{"formula": "KTlRb₂H₄", "sg": "Cmmm", "xc": "PBEsol", "compression modulus [GPa]": 15}